Computed values

At the PBEsol (partly with r2SCAN force constants) + T-matrix and Boltzmann transport level, a Pb dopant on a Zn site in indium gallium zinc oxide (R3m) (ordered host, 1×10²⁰ defects per cm³ in charge state +2, excluding free-carrier scattering) (remark: the same calculation in r2SCAN missed its lab check on dopants that give free carriers; the defect's scattering is probably a little low; the real, disordered material conducts heat much less well) shows an avg. phonon-defect scattering rate (ΔIFC only, f = 0.5 THz) of 0.023 ns⁻¹, an avg. phonon-defect scattering rate (ΔIFC only, f = 1 THz) of 0.36 ns⁻¹, an avg. phonon-defect scattering rate (ΔIFC only, f = 1.5 THz) of 2.6 ns⁻¹, an avg. phonon-defect scattering rate (ΔIFC only, f = 2 THz) of 8.8 ns⁻¹, an avg. phonon-defect scattering rate (ΔIFC only, f = 3 THz) of 49 ns⁻¹ and an avg. phonon-defect scattering rate (ΔIFC only, f = 4 THz) of 35 ns⁻¹.
At the DFT-LDA level, sphalerite-type GaN with Be and Ti occupying 12.5% and 12.5% of the cation sublattice, respectively (fully relaxed, single Ga36Be6Ti6N48 SQS) (remark: not checked against measurements) shows an energy referenced to the wurtzite polymorph of -5.5 meV per formula unit.
According to rev-vdW-DF2, CCCCC adsorbed on the Al/Cu-terminated (001) surface of η2-CuAl, indexed with b < c < a has a closest C(ads)–Al(surf) contact of 2.06 Å and a r_max(C–C), adsorbate-internal bonds of 1.35 Å.
At the harmonic transition-state theory on rev-vdW-DF2 level, the reaction Ru(C2H5)Cp(CO)2* + O* → Ru(C2H4)Cp(CO)2* + OH* on Ru(10-15) (remark: this method missed its lab check on barriers; an adsorbate's ring lies on the surface, and has nearly left its metal) shows a log10 of the site-normalized backward rate constant in s⁻¹ at unit coverages, 300 °C of -16.0.
According to PBE0-D3(BJ)//ωB97X-D3(BJ), the gas-phase ligand exchange Co(acac)2 + AlH(CH3)2 → CoH(acac) + Al(acac)(CH3)2 (acac: acetylacetonate) (remark: not checked against measurements) has a transition-state enthalpy at 298 K relative to the separated reactants, quartet path, step 1 of 2 of -80.7 kJ/mol.
According to rev-vdW-DF2, V/β-Mo2N(001) (single adatom, clean surface) (remark: the same calculation in r2SCAN+rVV10 missed its lab check on barriers) has an adatom migration barrier for hopping in the most favorable direction of 0.635 eV.
According to r²SCAN, layered hexagonal AlN alloyed with Mg and Si (8.33% and 8.33% of the cation sublattice, respectively), flat layers imposed (ε_xx = ε_yy = -3% referred to the wurtzite phase's (0001) plane, one SQS realization, Al40Mg4Si4N48) (remark: not checked against measurements) has a ΔE relative to the wurtzite film of 664.9 meV per formula unit.
According to HSE06 ΔSCF on r2SCAN geometries, the nearest metal to an H on metal at an O vacancy holding one H (charge -1; with two electrons trapped on metals) in a-InGaZnO (In:Ga:Zn = 4:2:3) (remark: not checked against measurements; a learned potential made the glass; most sites may ionize in a larger cell; some sites include a lasting rearrangement of the glass; most sites are probably less stable than at charge +1) has a 1σ scatter in ΔE_B(In 3d) over 6 sites where the atom is In of 0.30 eV.